Compound & Space group & Case & observed & Functional & Remark & Result \\
\hline
In2Hf2O7 & C2/m & (010) surface, 4.5 Å film & - & DFT (PBEsol) & - & electron affinity (EA) 4.08 eV \\
InAlPO5 & P1 & - & - & DFT (PBE) & doubtful: it includes the strain energy of another functional's geometry & heat of formation -2.12 eV per atom \\
ordered Hf0.5Ti0.5O2 & P2/c & - & - & r2SCAN meta-GGA & - & V/N 12.7 Å3/atom \\
InTe & R3m & sheet, 2 layers & - & DFT-LDA & doubtful & VBM depth below vacuum 5.17 eV \\
alpha-SnO & - & - & a = 3.804, c = 4.826 Å (tetragonal PbO (B10) type), density 6.25 g/cm³ (tetragonal, PbO (red) type) & PBE+D3(BJ) & - & unit cell dimension a 3.838 angstrom; lattice parameter c 4.760 angstrom; mass density 6.383 g/cm³; mean NN distance 2.241 angstrom; average layer spacing d_avg 4.760 angstrom \\
GeBiAsSe4 & - & sheet & - & DFT (PBEsol) & doubtful & vacuum work function 4.81 eV \\
Pt3Cs2S2Se2 & Fmm2 & - & - & PBE0@PBE & - & theoretical direct gap E_g,dir 3.235 eV \\
pyrite-type CdS2 & - & (001) slab, thickness t = 12.6 Å & - & DFT (PBEsol) & - & γ_surf 0.31 J m⁻² \\
Na6BiSbO8 & P2 & - & - & LAK & doubtful & harmonic mean of the directional hole effective masses 4.766 m_0 \\
ordered NaAl0.5Ga0.5Si2O6 & C2 & - & - & DFT (PBE) & - & mixing energy relative to NaAlSi2O6 and NaGaSi2O6 in the C2/c structure 0.327 meV atom⁻¹ \\
MgCdSSe & P3m1 & neutral Mg vacancy, 36-atom cell & - & DFT (PBEsol) & - & net magnetic moment of the simulation cell (spin only) 1.981 μ_B; largest local spin magnetic moment μ_spin 0.227 μ_B \\
ordered Sn0.5Ge0.5 & Imm2 & P_Ge center (site 3 of 5), 1/15 substitution & - & r²SCAN+rVV10 & doubtful: it includes the strain energy of another functional's geometry & energy of substitution 0.40 eV \\
HfGeO4 & Cmmm & Ag_Ge center, 1/4 substitution & - & DFT (PBE) & - & largest local spin magnetic moment μ_spin 0.304 μ_B \\
2H-LaBr2 & - & two-dimensional crystal, 4-layer slab & - & PBE+D3(BJ) & - & vacuum work function 4.05 eV \\
ordered Li2Si0.5Ge0.5O3 & Cm & (010) slab, thickness t = 14.2 Å & - & HSE06@PBE & - & electron affinity (EA) 1.39 eV \\
AlMn8Nb2Zr & P3m1 & - & - & SevenNet-0 (machine-learned potential) & - & bulk modulus K 180 GPa \\
Hf3ZrNb2C3N3 & Pm & - & - & DFT (PBEsol) & - & average nearest-neighbor distance around Hf (CN = 6) 2.253 angstrom; average nearest-neighbor distance around Zr (CN = 6) 2.287 angstrom \\
HfTiSi2 & P21/m & (010) surface, 3.7 Å film & - & DFT-LDA & doubtful: it includes the strain energy of another functional's geometry & γ_surf 2.27 J m⁻² \\
Ga2In4P3As3 & P3m1 & - & - & DFT (PBEsol) & - & heat of formation -0.22 eV per atom \\
ordered Hf0.25Zr0.5Ti0.25O2 & I-4 & Ti_i^{×} center, simulation box of 24 atoms & - & HSEsol & - & theoretical max. energy gap near E_F 2.814 eV; theoretical electronic gap between occupied and empty levels 0.893 eV \\
MoHfC & P3m1 & (11-20) slab, thickness t = 7.8 Å & - & DFT (PBE) & - & mean NN distance 2.106 angstrom; z_max − z_min of the slab's atomic positions 6.323 angstrom; separation of the closest pair of atoms 1.991 angstrom \\
ordered AlP0.8As0.2 & R3m & C_P center (site 1 of 4), 1/12 substitution & - & DFT (PBE) & - & unit cell dimension a 3.878 angstrom; lattice parameter c 47.60 angstrom; average nearest-neighbor distance at the 4-coordinate dopant site 2.017 angstrom; per-atom volume change ΔV/V_0 -3.541 % \\
NaFeAs & P4/nmm & (100) surface, 9.7 Å film & - & DFT (PBEsol) & doubtful & N(E) within ~0.2 eV of E_F 0.914 states/eV per atom \\
SnGeSi & P3m1 & Ge_Si^{×} center (next to 3 Ge and 1 Sn), 24 atoms per supercell, pure elements as reference & - & r²SCAN+D3(BJ) & - & E_form -0.21 eV \\